With Boltzmann equation in PET-MAD, on a structure that the potential relaxed and DFT didn't, we obtain for Tl2Ag2Mo9Se11 (space group C2/c) (temperature: 300) a direction-averaged lattice thermal conductivity at 300 K from the phonon BTE with a machine-learning interatomic potential of 0.28 W/m-K, a phonon thermal conductivity in the direction of highest conductivity at 300 K from Boltzmann transport calculations with an ML potential of 0.35 W/m-K, a smallest principal value of the MLIP-based BTE lattice thermal conductivity tensor at 300 K of 0.23 W/m-K, a lattice thermal conductivity anisotropy ratio κ_max/κ_min at 300 K (BTE, machine-learned potential) of 1.49, a MLIP-BTE average κ_lat at 300 K with no isotope scattering of 0.28 W/m-K and a MLIP-predicted mean relative line width of the phonon modes at 300 K from the Peierls-Boltzmann equation of 6.46 %. Calculations on the (011) surface of Cu6Be2Si3 (space group Ibam) with r2SCAN (remark: perhaps lowered by a distortion) yield a surface energy per unit area of 0.68 J m⁻².